CdHg5Te6 (No. 157) by r2SCAN0 -> alloy formation enthalpy from the P63mc parent compounds CdTe and HgTe -1.384 meV/atom
CdHg2Te3 (Cmc21) by r2SCAN0 -> alloy formation enthalpy from the P63mc parent compounds CdTe and HgTe -1.355 meV/atom